Computed values

Q: What does HSE give for MnCo$_{2}$Sn$_{3}$ (space group Cmmm, #65) (-1% equibiaxial strain in (100)) (remark: doubtful: it relaxed to a cell whose proportions differ from the given one's by over 8%)?
A: The magnetic moment per atom is 1.20 μB/atom.

Task: estimate the GGA-PBEsol result for Fr$_{2}$MoAgBr$_{6}$ (space group Fm$\bar{3}$m, #225).
Answer: magnetic moment per atom 0.30 μB/atom

Task: estimate the r²SCAN result for WMoNiAl (space group F$\bar{4}$3m, #216) (fixed TaMoNiAl cell).
Answer: magnetic moment per atom 0.25 μB/atom

Task: estimate the HSE result for GdGa$_{3}$O$_{6}$ (space group R3, #146).
Answer: magnetic moment per atom 0.70 μB/atom

Task: estimate the GGA-PBEsol result for EuAg$_{2}$Si$_{2}$ (space group I4/mmm, #139).
Answer: magnetic moment per atom 1.35 μB/atom

Q: What does BLYP give for NaIrF$_{6}$ (space group R$\bar{3}$, #148)?
A: The magnetic moment per atom is 0.25 μB/atom.

Task: estimate the PBEsol+SOC result for CuCdHgAs$_{2}$O$_{8}$ (space group P1, #1).
Answer: magnetic moment per atom 0.08 μB/atom

Q: What does TM give for CsCoS$_{2}$ (space group Immm, #71)?
A: The magnetic moment per atom is 0.83 μB/atom.

Task: estimate the r²SCAN result for Ti3AuN (space group Pm-3m) (+2% biaxial strain in the (001) plane).
Answer: magnetic moment per atom 0.21 μB/atom

Q: What does WC give for Fe2C (space group I4/mcm) (on the lattice of Fe2B)?
A: The magnetic moment per atom is 1.29 μB/atom.
Experiment gives unstrained Fe2C (ε) a saturation moment per atom of 1.15 μB.

Task: estimate the r²SCAN result for LaCoCd$_{5}$ (space group P4/mmm, #123) (remark: doubtful: the run may have ended in a false, metastable or unconverged electronic or spin state).
Answer: magnetic moment per atom 0.21 μB/atom

Q: What does B1WC give for OsHCl$_{6}$ (space group C2/m, #12) (at p = 2 GPa)?
A: The magnetic moment per atom is 0.00 μB/atom.